First-principles data

α-aluminum oxide, lanthanum–chlorine complex (La_{Al}–Cl_{O}), ground-state structure at each charge state q by HSE06 (remark: not checked against measurements) → charge-state +1 relaxation volume, Fermi level pinned to the valence band edge 28.6 Å³, relaxation volume of the defect with charge +1, electron chemical potential at the CBM 36.8 Å³, rate of change of the formation energy with equibiaxial tensile strain in (001), charge +1, Fermi level at the top of the valence band -782 meV/%, dE_f/dε for uniaxial stress ∥ [100] (ε > 0 in tension, q = +1, EF = E_VBM, min. over orientations) -289 meV/%, max. dE_f/dε over orientations (uniaxial stress ∥ [100], tensile ε > 0, q = +1, EF = E_VBM) -258 meV/%